Computed values

With r2SCAN+rVV10, we obtain for La2AgInSe5 [Cmc21] a CBM effective mass of 0.35 m₀.

With r2SCAN meta-GGA, we obtain for EuNa3F7 [#8] a CBM effective mass of 14.00 m₀.